Computed values

Ni4BeB (nickel beryllium boride) (space group P6_222); DFT (r2SCAN); calculated energy gap: 0.00 eV
Ag2PtBr4 (silver platinum bromide) (space group Cmce); hybrid DFT (HSE06); calculated energy gap: 2.51 eV
intermetallic Mn3Ni4Al (space group Im-3m); DFT (r2SCAN); calculated energy gap: 0.00 eV
BiCeSrKO6 (space group F-43m); hybrid DFT (HSE06); calculated energy gap: 3.65 eV